compound	theory	remark	result
TaN(100) (Fm-3m) on a HgCdTe2(001) (P-4m2) [zincblende (100)] substrate	r2SCAN+rVV10	-	shortest interatomic distance across the interface 2.85 Å; interfacial dipole -1.02 eV
ZrNi/H-terminated diamond(110) stack	r2SCAN with HSE06 band edges	this method failed its lab check	barrier height Φ_Bn 4.56 eV; barrier height Φ_Bp 0.74 eV
FePt(101) (P4/mmm) on MgF2(101) (P4_2/mnm)	r2SCAN+rVV10 with HSE06 band edges	this method failed a lab check: a barrier's change between two metals on one substrate	barrier height Φ_Bn 3.38 eV; barrier height Φ_Bp 6.26 eV
NdHg(100) (Pm-3m) on CaO2(001) (I4/mmm)	r2SCAN+rVV10 with HSE06 band edges	this method failed a lab check: a barrier's change between two metals on one substrate; 4f levels left out	barrier height Φ_Bn 1.21 eV; barrier height Φ_Bp 3.90 eV